{"compound": "tetragonal La2BC2", "space_group": "I4/mmm", "method": "r²SCAN", "average interband ε₂ between 800 and 2500 nm": 7.9}
{"compound": "Zr3CoAl3Si2", "space_group": "P-62m", "method": "r²SCAN", "average interband ε₂ between 800 and 2500 nm": 28}